Calculated properties

MgScTi [P3m1] (on the lattice of MgScZr) was studied in HSE06, where its lowest ω_opt(Γ) (< 0 if imaginary) equals 87.13 1/cm.